Simulation summary

ωB97M-V/SMD//B3LYP-D4 gives the cleavage of the Al–O bond by H2O2 (O–O bond retained) in water for the AlF2(H2O)-OAl(OH)2(H2O) cluster model of Al2O3 (3 further explicit waters, etchant at 1 mol/L, a path on which the metal first binds the new group) (remark: this method missed its lab check; the metal has fewer neighbors than in many solids, so may react far more easily than its film; the metal may hold too few waters; ωB97M-V's barriers on metals are below measured ones; forms with a further bridge, which can be much lower, were left out) a gas-phase electronic contribution to ΔG‡ at 25 °C of 20.6 kJ mol⁻¹, an implicit solvation contribution to the free energy barrier at 25 °C of 29.7 kJ mol⁻¹, a ZPE part of the Gibbs barrier (25 °C) of 2.3 kJ mol⁻¹, a thermal enthalpy term ΔH‡_therm of the Gibbs energy of activation at 25 °C of -5.4 kJ mol⁻¹ and a −TΔ‡S (25 °C) of 12.0 kJ mol⁻¹.